When Na6OTe2 [P-3m1] is calculated with r²SCAN (remark: without LO-TO splitting), the highest Γ-point phonon frequency is 375 cm-1.
When Ga4C3 [R-3m] ((0001) plane strained biaxially by +1.6%) is calculated with HSE06, the minimum optical phonon frequency ω_min at the Γ point (imaginary modes negative) is 97.02 cm-1.
We ran PET-OMat-S (machine-learned potential) on BaAuPb3 [I4mm] (remark: doubtful: it relaxed to a cell whose proportions differ from the given one's by over 8%) and found that its Hill-averaged shear modulus GH is 6.27 GPa, its Hill Young's modulus EH is 17.81 GPa, its single-crystal elastic constant C11 is 43.61 GPa, its single-crystal elastic constant C12 is 35.88 GPa, its single-crystal elastic constant C13 is 32.42 GPa and its single-crystal elastic constant C33 is 47.34 GPa.
When Pt3Pd3Ge2Si [Amm2] is calculated with OFR2, the density of electronic states g(E) within roughly 0.2 eV on either side of the Fermi level is 0.259 states/eV per atom.